{"formula": "NbMo", "sg": "Pm-3m", "xc": "GW (G0W0 from PBEsol)", "computed band gap E_g [eV]": 0.00}
{"formula": "orthorhombic K4Ca4AsP3", "sg": "Pmm2, no. 25", "xc": "HSE06 hybrid DFT", "computed band gap E_g [eV]": 2.29}
{"formula": "rhombohedral PdHgF6", "sg": "R-3, no. 148", "xc": "DFT (PBEsol)", "computed band gap E_g [eV]": 1.55}
{"formula": "TaMoRh2", "sg": "P4/mmm", "case": "at 7.5 GPa", "xc": "TASK", "computed band gap E_g [eV]": 0.00}
{"formula": "hexagonal La2O3", "case": "+1.8% shear strain between [11-20] and [1-100]", "lab value": "unstrained La2O3 (P-3m1): band gap = 6.0 eV (indirect, approximate)", "xc": "WC", "computed band gap E_g [eV]": 3.78}
{"formula": "orthorhombic TaCoNi", "sg": "Cmcm, no. 63", "xc": "DFT-LDA", "computed band gap E_g [eV]": 0.00}
{"formula": "AlN", "case": "+4.5% shear strain between [1-100] and [11-20]", "lab value": "unstrained AlN (wurtzite, P63mc): band gap = 6.2 eV (300 K, direct)", "xc": "HSE06 hybrid DFT", "computed band gap E_g [eV]": 5.60}
{"formula": "hexagonal Hf2Rh2GaAl", "sg": "P-6m2, no. 187", "xc": "HSE06 hybrid DFT", "computed band gap E_g [eV]": 0.00}
{"formula": "orthorhombic Mg5Zn", "sg": "Amm2, no. 38", "xc": "HSEsol", "computed band gap E_g [eV]": 0.00}
{"formula": "triclinic BaAg2SnSe3Te", "sg": "P1, no. 1", "case": "-3% biaxial strain in the (001) plane, other dimensions held", "xc": "WC", "remark": "doubtful: the gap is so narrow that the bands may be crossed or inverted", "computed band gap E_g [eV]": 0.11}
{"formula": "hexagonal Pd2Sn", "sg": "P63/mmc, no. 194", "lab value": "Pd2Sn (C37, Pnma): band gap = 0 eV (a metal, no gap)", "xc": "HSE03", "computed band gap E_g [eV]": 0.00}
{"formula": "orthorhombic Si3N", "sg": "Cmmm, no. 65", "xc": "r2SCAN meta-GGA", "computed band gap E_g [eV]": 0.00}